Simulation summary

Cs$_2$TlVSe$_4$ (001) surface (space group I$\bar{4}$2m, #121), film 11.5 angstroms in thickness | DFT (LDA) (remark: doubtful: it includes the strain energy of another functional's geometry) | surface energy σ 0.26 J/m^2
lapieite (CuNiSbS$_3$), (001) surface plane, film 12.1 angstroms in thickness | DFT-PBEsol | surface energy σ 0.38 J/m^2
Sr3Bi2O (space group Cmcm), (110) surface, 11.3 Å film | SevenNet-0 (machine-learned potential) | surface energy σ 0.43 J/m^2
CsCo$_2$P$_2$ (101) surface (space group I4/mmm, #139), film 14.1 angstroms in thickness | DFT (LDA) (remark: doubtful: it includes the strain energy of another functional's geometry) | surface energy σ 1.21 J/m^2
MgTi$_2$C (11$\bar{2}$0) surface (space group R3m, #160), film 4.6 angstroms in thickness | DFT (LDA) (remark: doubtful: it includes the strain energy of another functional's geometry) | surface energy σ 2.27 J/m^2
AuCuSeS$_3$ (001) surface (space group P2$_1$/m, #11), film 22.9 angstroms in thickness | PET-MAD-S 1.6 (machine-learned potential) | surface energy σ 0.21 J/m^2
MgY$_2$Ag (110) surface (space group P4/mmm, #123), film 5.2 angstroms in thickness | PET-OMat-S (machine-learned potential) | surface energy σ 0.90 J/m^2
Ta$_3$VN$_4$ (11$\bar{2}$0) surface (space group P$\bar{6}$m2, #187), film 4.3 angstroms in thickness | SG4 | surface energy σ 3.45 J/m^2
SrScHfPt2 (space group I-4m2), (100) surface, 4.5 Å film | mBEEF (remark: doubtful: it includes the strain energy of another functional's geometry) | surface energy σ 1.15 J/m^2
K$_3$OBr (100) surface (space group P4/mbm, #127), film 18.2 angstroms in thickness | HISS (remark: doubtful: it includes the strain energy of another functional's geometry) | surface energy σ 0.29 J/m^2
Ti2NbCo3 (space group Imma), (001) surface, 17.6 Å film | MS-PBEl (remark: doubtful: it includes the strain energy of another functional's geometry) | surface energy σ 2.51 J/m^2
In$_3$SbS$_6$ (010) surface (space group P2$_1$/m, #11), film 7.7 angstroms in thickness | MACE-MPA-0 (machine-learned potential) | surface energy σ 0.23 J/m^2
NbAuAl (space group P63/mmc), (11-20) surface, 8.8 Å film | MACE-MPA-0 (machine-learned potential) | surface energy σ 1.36 J/m^2
MgSc$_4$AgZn$_2$ (11$\bar{2}$0) surface (space group R$\bar{3}$m, #166), film 4.8 angstroms in thickness | HSEsol (remark: doubtful: it includes the strain energy of another functional's geometry) | surface energy σ 1.38 J/m^2
TiAu$_3$Zn$_2$ (110) surface (space group P4/mmm, #123), film 6.5 angstroms in thickness | PET-OMat-S (machine-learned potential) | surface energy σ 0.96 J/m^2
Hf6VZn5 (space group Cmmm), (010) surface, 20.8 Å film | SevenNet-0 (machine-learned potential) | surface energy σ 1.52 J/m^2
Co$_4$Ni$_3$ (100) surface (space group Immm, #71), film 4.9 angstroms in thickness | vdW-DF-cx (remark: doubtful: it includes the strain energy of another functional's geometry) | surface energy σ 3.31 J/m^2
MgZrPtPd (110) surface (space group F$\bar{4}$3m, #216), film 11.4 angstroms in thickness | r²SCAN+D3(BJ)+SOC (remark: doubtful: it includes the strain energy of another functional's geometry) | surface energy σ 1.80 J/m^2
Nb$_3$WMo$_2$ (010) surface (space group Cm, #8), film 4.8 angstroms in thickness | DFT-r2SCAN | surface energy σ 3.17 J/m^2
Al$_2$GeS (110) surface (space group I$\bar{4}$2d, #122), film 3.9 angstroms in thickness | DFT-PBEsol | surface energy σ 0.57 J/m^2
Ca$_3$Ir$_2$B (100) surface (space group C2/c, #15), film 9.0 angstroms in thickness | PET-OMat-S (machine-learned potential) | surface energy σ 0.92 J/m^2
CsYCdBr6 (space group P312), (11-20) surface, 10.7 Å film | r²SCAN+SOC (remark: doubtful: it includes the strain energy of another functional's geometry) | surface energy σ 0.19 J/m^2
LaAu2In2 (space group I4/mmm), (100) surface, 8.7 Å film | MACE-MPA-0 (machine-learned potential) | surface energy σ 0.72 J/m^2
Sc$_2$VC$_2$ (010) surface (space group C2/c, #15), film 14.5 angstroms in thickness | DFT-r2SCAN | surface energy σ 2.21 J/m^2